Computed values

[DFT-PBEsol] hexagonal LaCmBr3Cl3 (space group P-6), +3% [11-20] uniaxial strain, lateral dimensions fixed: net magnetic moment μ = 0.88 Bohr magnetons per atom